Simulation summary

Task: estimate the r2SCAN + T-matrix and Boltzmann transport result for a gold substitutional on indium (Au_In) in rhombohedral ZnInGaO4 (indium gallium zinc oxide) (R3m, no. 160) (ordered structure, charge state +2, phonon-carrier scattering neglected, directionally averaged) (remark: this method missed its lab check on dopants that give free carriers; the defect's scattering is probably a little low; the change in the bonds probably reaches beyond the atoms calculated; the real, disordered material conducts heat much less well).
Answer: κph (T = 300 K, n_def = 1 × 10¹⁷ cm⁻³) 24.8 W m-1 K-1, κ_lat(300 K) at a defect concentration of 1×10¹⁸ cm⁻³ 24.7 W m-1 K-1, lattice thermal conductivity at room temperature for a defect concentration of 1 × 10¹⁹ cm⁻³ 24.2 W m-1 K-1, lattice thermal conductivity κL (300 K, 1e20 defects/cm³) 21.0 W m-1 K-1 and κph (T = 300 K, n_def = 1 × 10²¹ cm⁻³) 12.5 W m-1 K-1